Calculations on Ca2 La1 Y1 Zn2 in Pm with vdW-DF3-opt2 (remark: doubtful: it includes the strain energy of another functional's geometry) yield a formation energy referenced to the I4mm phases of CaLaZn and CaYZn of 12.15 meV/atom.